Computed values

- rhombohedral LuBiO2 (space group R-3m, no. 166): r2SCAN magnetic moment 0.00 μ_B/atom
- Sr2PaP3 (space group Immm): r2SCAN+rVV10 bulk modulus B0 69 GPa